Simulation summary

[GW (G0W0@PBE)] tetragonal PbTiO3 in P4mm, -1.5% biaxial strain in the (100) plane: calculated band gap = 3.34 eV